interstitial F in a non-crystalline In-Ga-Zn mixed oxide (In:Ga:Zn = 3:1:2 by moles of metal) (at a site where it rests at charge -1 as a fluoride ion, with F bonded to In at 2.18 Å, Ga at 2.32 Å, In at 2.34 Å, Zn at 2.50 Å, Fermi level at the conduction band minimum, against ½F2) was studied in HSE06 hybrid DFT (remark: a learned potential made the glass; not checked against measurements; one site in one model), where its defect formation energy, q = -1 equals -2.78 eV. Within rev-vdW-DF2, CHOH adsorbed on Mo/Si-terminated tetragonal MoSi2(110) (remark: this method missed its lab check) is found to have a formation energy relative to CH4(g), H2O(g) and H2(g) of 1.43 eV. a Ga vacancy near the interface of pseudomorphic Al0.5Ga0.5N on GaN(0001) (1.6 Å into the Al0.5Ga0.5N from interface 1, the Ga face, (0001), of GaN against Al0.5Ga0.5N, at a site bonded to 4 N, Fermi level at the VBM of GaN, against α-Ga) was studied in HSE06 hybrid DFT (remark: one site in one model; a hybrid's energy for a metal is a doubtful reference; not checked against measurements), where its formation energy (q = 0) equals 7.77 eV, its formation energy (q = -1) equals 9.13 eV, its formation energy (q = -2) equals 10.87 eV and its formation energy (q = -3) equals 13.03 eV. SiH2I on Ru/Si-terminated RuSi(110) (CsCl type) with 12.3 O/nm² precoverage (simulation cell of 0.97 nm² in the surface plane) was studied in rev-vdW-DF2 (remark: this method missed its lab check on clean surfaces; the surface itself rearranges; the layer rearranges into a lower form than its reference; an adsorbed state may be short-lived; the layer has a lower arrangement that the search missed; the search may have missed a lower arrangement of the layer; may include a further rebuilding of the surface), where its formation energy relative to SiH4(g), HI(g) and H2(g) equals -1.28 eV and its change in adsorbate binding energy from the clean surface (positive = weakened, negative = strengthened) equals 1.03 eV. interstitial H near the Al2O3/Si(001) interface (0.2 Å into the amorphous Al2O3 from interface 1, the upper (001) face of Si against Al2O3, bonded to 1 O at charge +1, bonded to 1 Si at charge -1, Fermi level at the VBM of Si, against H2 molecules) was studied in HSE06 hybrid DFT (remark: one site in one model; includes a wider rearrangement of the stack; not converged with the cell's size; its depth differs with its charge; not checked against measurements), where its formation energy (q = +1) equals -0.28 eV. Within HSE06 (relaxed in HSE06), interstitial O in a non-crystalline In-Ga-Zn mixed oxide (In:Ga:Zn = 4:2:3 by moles of metal) (site whose q = 0 optimized structure is a peroxide, cation distances 1.91 Å (Zn) and 2.18 Å (In) for one O, 2.22, 2.28 and 2.31 Å (all In) for the other, n-type limit with E_F at the CBM, ½O2 reservoir) (remark: a learned potential made the glass; not checked against measurements, and a related check on crystals missed; one site in one model; a lower form of another sort isn't counted) is found to have a defect formation energy, q = -1 of 0.24 eV. Within HISS, hydrogen at an interstitial site near the junction of orthorhombic-phase HfO2(100) and amorphous SiO2 (1.5 Å into the amorphous SiO2 from interface 2, bonded to 1 O at charge +1, bonded to 1 Hf + 1 Si at charge -1, Fermi level at the VBM of orthorhombic HfO2, against H2 molecules) (remark: one site in one model; its depth differs with its charge; not checked against measurements) is found to have a formation energy (q = -1) of 5.32 eV. interstitial C near the interface of Al2O3 on 4H-SiC(0001) (1.0 Å into the amorphous Al2O3 from interface 1, the Si face, (0001), of 4H-SiC against Al2O3, bonded to 1 O + 1 Si at charge +2, bonded to 1 Al + 1 H + 1 O + 1 Si at charge -2, Fermi level at the VBM of 4H-SiC, against graphite) was studied in HISS (remark: one site in one model; includes a wider rearrangement of the stack; the defect moves or rebonds away from this site; not converged with the cell's size; not checked against measurements), where its formation energy (q = -2) equals 9.98 eV. SiHI2 adsorbed on the Si-terminated TaSi2(10-12) surface pre-covered by 9.2 Cl nm⁻² (simulation cell of 1.53 nm² in the surface plane) was studied in RPBE//rev-vdW-DF2 (remark: the same calculation in rev-vdW-DF2 missed its lab check on clean surfaces; the surface itself rearranges; the layer rearranges into a higher form than its reference, and a lower one may exist; the layer has a lower arrangement that the search missed; may include a further rebuilding of the surface; the layer is metastable), where its formation energy relative to HI(g), SiH4(g) and H2(g) equals 0.78 eV. an In-vacancy defect near the Al2O3–In0.5Ga0.5As(001) (cation-terminated) interface (6.4 Å into the In0.5Ga0.5As from interface 2, the lower cation-terminated (001) face of In0.5Ga0.5As against Al2O3, at a site bonded to 4 As, Fermi level at the VBM of In0.5Ga0.5As, against tetragonal In) was studied in HISS (remark: one site in one model; the defect moves or rebonds away from this site; a hybrid's energy for a metal is a doubtful reference; not checked against measurements), where its formation energy (q = +3) equals 2.61 eV, its formation energy (q = +2) equals 3.41 eV, its formation energy (q = +1) equals 3.37 eV and its formation energy (q = 0) equals 4.31 eV. Al(CH3) adsorbed on the Al/Cu-terminated (101) surface of θ-CuAl2 was studied in rev-vdW-DF2 (remark: this method missed its lab check), where its reaction energy of formation from solid aluminum, gaseous CH4 and gaseous H2 equals 0.21 eV. a Si-site vacancy close to the interface of a HfO2/SiO2 bilayer on Si(001) (SiO2 on the upper Si(001) face, interface 1, 4.4 Å into the Si, site with 4 Si bonds, E_F = E_VBM(Si), μ from Si) was studied in HISS (remark: one site in one model; a nearby site is lower; a lower state of another sort isn't counted; a broken-symmetry spin state; not checked against measurements), where its formation energy (q = 0) equals 4.44 eV.